We ran r²SCAN shifted to the HSE06 gap on Ba4CeZr3O12 (Im-3m) and found that its static refractive index n(0) is 2.01, its ion-clamped dielectric constant is 4.02, its real refractive index (589 nm) is 2.04, its constringence is 37, its photon energy hν at the 1 per micron onset of direct absorption is 4.70 eV and its calculated E_onset − E_g is 0.35 eV.
We ran r²SCAN shifted to the HSE06 gap on Tl2Hg3F8 (C2/m) and found that its static refractive index n(0) is 1.77, its ion-clamped dielectric constant is 3.14, its real refractive index (589 nm) is 1.84, its optical anisotropy Δn in the long-wavelength limit is 0.009, its 589 nm birefringence is 0.029 and its constringence is 14.
When Sn2AsP (R3m) is calculated with r²SCAN+rVV10 shifted to the HSE06 gap, the static refractive index n(0) is 3.18, the ion-clamped dielectric constant is 10.1, the real refractive index (589 nm) is 3.98, the optical anisotropy Δn in the long-wavelength limit is 0.153, the 589 nm birefringence is 0.387 and the photon energy hν at the 1 per micron onset of direct absorption is 1.77 eV.
We ran r²SCAN shifted to the HSE06 gap on Ba3Si2 (P43212) and found that its static refractive index n(0) is 4.48, its ion-clamped dielectric constant is 20.0, its real refractive index (589 nm) is 3.89, its optical anisotropy Δn in the long-wavelength limit is 0.143, its 589 nm birefringence is 0.547 and its photon energy hν at the 1 per micron onset of direct absorption is 0.77 eV.
When Zn4FeSe5 (R3m) is calculated with r²SCAN shifted to the HSE06 gap, the static refractive index n(0) is 2.34, the ion-clamped dielectric constant is 5.49, the real refractive index (589 nm) is 2.46, the optical anisotropy Δn in the long-wavelength limit is 0.038, the 589 nm birefringence is 0.068 and the photon energy hν at the 1 per micron onset of direct absorption is 2.69 eV.
We ran r²SCAN+rVV10 shifted to the HSE06 gap on Tl2PdICl3 (Amm2) and found that its static refractive index n(0) is 2.13, its ion-clamped dielectric constant is 4.53, its real refractive index (589 nm) is 2.25, its optical anisotropy Δn in the long-wavelength limit is 0.197, its 589 nm birefringence is 0.272 and its photon energy hν at the 1 per micron onset of direct absorption is 2.59 eV.
We ran r²SCAN+rVV10 shifted to the HSE06 gap on Y3Ag3TiSe8 (R-3m) and found that its static refractive index n(0) is 2.90, its ion-clamped dielectric constant is 8.39, its real refractive index (589 nm) is 3.33, its optical anisotropy Δn in the long-wavelength limit is 0.133, its 589 nm birefringence is 0.138 and its photon energy hν at the 1 per micron onset of direct absorption is 1.55 eV.
We ran r²SCAN+rVV10 shifted to the HSE06 gap on C7H6CuIN4 (C2) and found that its static refractive index n(0) is 1.88, its ion-clamped dielectric constant is 3.53, its real refractive index (589 nm) is 1.95, its optical anisotropy Δn in the long-wavelength limit is 0.197, its 589 nm birefringence is 0.209 and its constringence is 13.
When Cs2NaIrF6 (R-3m) is calculated with r²SCAN shifted to the HSE06 gap+SOC, the static refractive index n(0) is 1.57, the ion-clamped dielectric constant is 2.45, the real refractive index (589 nm) is 1.58, the optical anisotropy Δn in the long-wavelength limit is 0.003, the 589 nm birefringence is 0.003 and the constringence is 75.
We ran r²SCAN+rVV10 shifted to the HSE06 gap on C28H22Cl2N2 (P-1) and found that its static refractive index n(0) is 2.08, its ion-clamped dielectric constant is 4.32, its real refractive index (589 nm) is 3.26, its optical anisotropy Δn in the long-wavelength limit is 0.793, its 589 nm birefringence is 3.180 and its photon energy hν at the 1 per micron onset of direct absorption is 2.17 eV.
We ran r²SCAN shifted to the HSE06 gap on Cs2LiAg3F12 (R-3) and found that its static refractive index n(0) is 1.69, its ion-clamped dielectric constant is 2.84, its real refractive index (589 nm) is 1.73, its optical anisotropy Δn in the long-wavelength limit is 0.140, its 589 nm birefringence is 0.158 and its constringence is 20.
We ran r²SCAN shifted to the HSE06 gap on LaAcPa2O8 (I-4m2) and found that its static refractive index n(0) is 2.16, its ion-clamped dielectric constant is 4.68, its real refractive index (589 nm) is 2.22, its optical anisotropy Δn in the long-wavelength limit is 0.015, its 589 nm birefringence is 0.019 and its constringence is 28.
We ran r²SCAN+rVV10 shifted to the HSE06 gap on NaTc2Br8 (P-1) and found that its static refractive index n(0) is 2.54, its ion-clamped dielectric constant is 6.45, its real refractive index (589 nm) is 2.59, its optical anisotropy Δn in the long-wavelength limit is 0.620, its 589 nm birefringence is 0.545 and its photon energy hν at the 1 per micron onset of direct absorption is 1.17 eV.
When TlAtBr2 (R-3m) is calculated with r²SCAN+rVV10 shifted to the HSE06 gap, the static refractive index n(0) is 2.07, the ion-clamped dielectric constant is 4.29, the real refractive index (589 nm) is 2.23, the optical anisotropy Δn in the long-wavelength limit is 0.650, the 589 nm birefringence is 0.825 and the photon energy hν at the 1 per micron onset of direct absorption is 2.60 eV.
When PbRhH2F8 (C2/m) is calculated with r²SCAN+rVV10 shifted to the HSE06 gap, the static refractive index n(0) is 1.75, the ion-clamped dielectric constant is 3.05, the real refractive index (589 nm) is 1.62, the optical anisotropy Δn in the long-wavelength limit is 0.218, the 589 nm birefringence is 0.212 and the photon energy hν at the 1 per micron onset of direct absorption is 1.91 eV.
We ran r²SCAN shifted to the HSE06 gap on YHfSbO6 (P-31c) and found that its static refractive index n(0) is 1.91, its ion-clamped dielectric constant is 3.63, its real refractive index (589 nm) is 1.93, its optical anisotropy Δn in the long-wavelength limit is 0.085, its 589 nm birefringence is 0.091 and its constringence is 46.
When NaPb2BiBr8 (P2/m) is calculated with r²SCAN shifted to the HSE06 gap+SOC, the static refractive index n(0) is 2.24, the ion-clamped dielectric constant is 5.03, the real refractive index (589 nm) is 2.49, the optical anisotropy Δn in the long-wavelength limit is 0.018, the 589 nm birefringence is 0.089 and the photon energy hν at the 1 per micron onset of direct absorption is 2.45 eV.
We ran r²SCAN shifted to the HSE06 gap on Sr2CoH5 (I4mm) and found that its static refractive index n(0) is 2.56, its ion-clamped dielectric constant is 6.57, its real refractive index (589 nm) is 1.96, its optical anisotropy Δn in the long-wavelength limit is 0.330, its 589 nm birefringence is 0.447 and its photon energy hν at the 1 per micron onset of direct absorption is 1.25 eV.
We ran r²SCAN shifted to the HSE06 gap on Cs2Mo3O9(SeO3) (P63) and found that its static refractive index n(0) is 2.08, its ion-clamped dielectric constant is 4.33, its real refractive index (589 nm) is 2.16, its optical anisotropy Δn in the long-wavelength limit is 0.050, its 589 nm birefringence is 0.064 and its constringence is 19.
When Mg3MnS4 (P2/c) is calculated with r²SCAN shifted to the HSE06 gap, the static refractive index n(0) is 2.30, the ion-clamped dielectric constant is 5.27, the real refractive index (589 nm) is 2.38, the optical anisotropy Δn in the long-wavelength limit is 0.004, the 589 nm birefringence is 0.005 and the constringence is 22.
We ran r²SCAN+U+rVV10 shifted to the HSE06 gap on YInVCl6 (P-31c) and found that its static refractive index n(0) is 1.84, its ion-clamped dielectric constant is 3.38, its real refractive index (589 nm) is 1.89, its optical anisotropy Δn in the long-wavelength limit is 0.003, its 589 nm birefringence is 0.005 and its constringence is 23.
We ran r²SCAN+rVV10 shifted to the HSE06 gap on K3Bi2CrSe6 (C2/m) and found that its static refractive index n(0) is 2.84, its ion-clamped dielectric constant is 8.06, its real refractive index (589 nm) is 3.23, its optical anisotropy Δn in the long-wavelength limit is 0.374, its 589 nm birefringence is 0.563 and its photon energy hν at the 1 per micron onset of direct absorption is 1.98 eV.
We ran r²SCAN+rVV10 shifted to the HSE06 gap on Cs2GeBr5F (I4mm) and found that its static refractive index n(0) is 1.84, its ion-clamped dielectric constant is 3.38, its real refractive index (589 nm) is 1.91, its optical anisotropy Δn in the long-wavelength limit is 0.040, its 589 nm birefringence is 0.041 and its photon energy hν at the 1 per micron onset of direct absorption is 2.72 eV.
We ran r²SCAN+rVV10 shifted to the HSE06 gap on Cs2B12I12 (R-3) and found that its static refractive index n(0) is 1.97, its ion-clamped dielectric constant is 3.87, its real refractive index (589 nm) is 2.02, its optical anisotropy Δn in the long-wavelength limit is 0.007, its 589 nm birefringence is 0.010 and its constringence is 24.